Simulation summary

| formula | space group | system | method | remark | magnetization M [μB per atom] |
|---|---|---|---|---|---|
| VSn2TaTe8 | P2/m | - | v2-sregTM | - | 0.11 |
| Co2Pt5Ni3 | C2/m | (100) surface, 16.3 Å slab | PBEsol | - | 0.79 |
| Y2Mn3NiSi4 | P-4m2 | - | PBEsol | - | 0.33 |
| U2Ni2In | P4/mbm | (100) surface, 3.7 Å slab | r2SCAN | - | 1.24 |
| Rb2NaCrF6 | Fm-3m | (110) surface, 11.9 Å film | HISS | - | 0.30 |
| Cr4AuGeC2 | P-6m2 | (11-20) surface, 4.3 Å film | r2SCAN | - | 0.73 |
| Ni4ZnO5 | Immm | (001) surface, 21.9 Å slab | HSE06 | not the ground state | 0.80 |
| NpAs2 (neptunium diarsenide) | P4/nmm | (100) surface, 7.8 Å slab | PBEsol | - | 1.03 |
| PtCo5Al6 | Cmmm | - | LDA | - | 0.07 |
| CsYMnBr6 | P312 | (11-20) surface, 3.5 Å film | HISS | - | 0.56 |
| SrRuFeGe2 | I-4m2 | - | HSE06 | - | 0.52 |
| TiV2Si6 | C222 | (001) surface, 6.4 Å slab | HSE06 | - | 0.35 |
| Pt5Ni4 | C2/m | (001) surface, 22.7 Å slab | r2SCAN | - | 0.60 |
| Co3Al4 | R3m | - | HSE06 | - | 0.69 |
| NbCr | Pm-3m | (110) surface, 6.5 Å slab | rVV10 | - | 0.49 |
| Co2Ni3 | I4/mmm | (110) surface, 3.4 Å slab | HSEsol | doubtful: the run may have ended in a false, metastable or unconverged electronic or spin state | 1.27 |
| Pt4Ni4Ga | - | slab model of the (100) surface, slab thickness of about 8 Å, indexed in the ordered cell, Ni atoms nearest the surface replaced with Co | LDA | - | 0.60 |
| Hf4V3Fe3W2 | R-3m | - | r2SCAN | - | 0.35 |
| ZrMnRh2 | Fm-3m | (110) surface, 8.9 Å slab | HSE06 | - | 1.11 |
| La2RuAlO6 | R-3 | - | r2SCAN+D3(BJ)-ATM | - | 0.10 |
| Ni5In | Cmmm | (100) surface, 7.3 Å slab | GAM | - | 0.36 |
| CoNiSi | Pnma | (110) surface, 4.4 Å film | PBEsol | - | 0.25 |
| BaPtMnGa | Cm | - | PBEsol | - | 0.80 |
| AmI2 | P21/c | (001) surface, 11.4 Å film | r2SCAN | - | 2.33 |
| SrCoGe2O6 | C2/c | (001) surface, 5.3 Å slab | HSE12 | - | 0.30 |
| CeYAg4In2 | P4/mmm | - | r2SCAN | - | 0.14 |
| FeCo5 | P4/mmm | (101) surface, 14.3 Å slab | HSE12 | - | 2.13 |
| UPb2 | Cmmm | (100) surface, 9.0 Å slab | r2SCAN | - | 0.49 |
| Ba2RuO2Se2 | C2/m | (010) surface, 10.0 Å slab | r2SCAN | - | 0.29 |
| HfTi2VO8 | Immm | - | vdW-DF2 | - | 0.08 |
| Mn3PtS8 | R-3m | atomically thin sheet, layer number N = 1 | HSE06 | - | 0.75 |
| RbCrSe2 | R3m | - | r2SCANh | - | 0.75 |